First-principles data

| formula | space group | case | theory | result | measured |
|---|---|---|---|---|---|
| silver tantalate (AgTaO3) | R3c, No. 161 | using the r²SCAN-relaxed structure | r²SCAN0 | computed smallest direct gap 4.59 eV | - |
| HgTe | F-43m | - | revPBE | bulk modulus B0 30 GPa | bulk modulus = 45.5 GPa |